First-principles data

formula & symmetry & case & theory & remark & result \\
\hline
Ta$_{2}$NbTi$_{2}$C$_{5}$ & R3m & - & r2SCAN & - & mean density of states in a window of roughly ±0.2 eV centred on E$_{F}$ 0.285 states/eV per atom \\
Mn3AlSi & Pm-3m & at 10 GPa & LDA & doubtful & V/N 13.1 Å^3/atom \\
ZnIr$_{2}$Si$_{2}$ & P-3m1 & biaxial ε$_{∥}$ = +1%, (0001) plane & PBE & - & length of lattice vector a 4.048 Å; ρ 11.15 g cm⁻³; average nearest-neighbor distance ⟨d$_{NN}$⟩ 2.420 Å; minimum first-shell distance around Ir 2.383 Å; maximum first-shell bond length around iridium 2.569 Å \\
Tl2ClBr & P4/mmm & - & TPSS & - & calculated band-gap energy 2.09 eV \\
BaCa2P2 & Cmc21 & - & PBE & - & calculated band-gap energy 0.84 eV \\
GaIn$_{5}$P$_{6}$ & Pm & - & HSE06@PBE & - & calculated minimum vertical band gap 1.524 eV \\
In$_{7}$Au$_{4}$Sb & Amm2 & pressurized to 3 GPa & LAK & - & V/N 24.7 Å^3/atom \\
Mn$_{2}$Ca$_{2}$N & P4/mmm & biaxial ε$_{∥}$ = +0.5%, (001) plane & PBE & - & V/N 19.3 Å^3/atom \\
VCrSe$_{2}$Te$_{2}$ & P-6m2 & biaxial ε$_{∥}$ = +1.5%, (0001) plane & rev-vdW-DF2 & - & mean density of states in a window of roughly ±0.2 eV centred on E$_{F}$ 0.785 states/eV per atom; near-E$_{F}$ spin polarization 26.54 %; maximum local spin moment 2.252 μB; E$_{strain}$ 28.96 meV/atom; average of the two in-plane principal stresses (tension taken as positive) -2.526 GPa \\
GeSiO4 & P21 & - & MACE-MPA-0 (machine-learned potential) & - & V/N 16.5 Å^3/atom \\
4H-SiC & - & +2.4% biaxial strain in (0001), no Poisson relaxation & non-SCC DFTB (tight binding) & - & E$_{strain}$ 17.41 meV/atom; average of the two in-plane principal stresses (tension taken as positive) 9.738 GPa \\
Zn$_{2}$Hg$_{3}$Cd$_{3}$Se$_{8}$ & Cmm2 & biaxial ε$_{∥}$ = +0.8%, (001) plane & HSE06 & - & calculated minimum vertical band gap 1.046 eV \\